compound & space group & case & theory & remark & CBM effective mass [m_e] \\
\hline
Mo2Se3Te & P3m1 & +1.5% biaxial strain in the (0001) plane & PBE+D3(BJ) & doubtful & 0.71 \\